Simulation summary

## interface model 3 of SiO2 on Si(001), Si dangling bond (backed by three Si, a centre of the Pb family) with B in place of the Si near the interface, z = 0.9 Å into Si, with z = 0 at interface 1
HSE06 results
remark: one site in one model; this method missed its lab check
A_iso(11B) of the atom with the highest spin population, q = -1: 52.8 MHz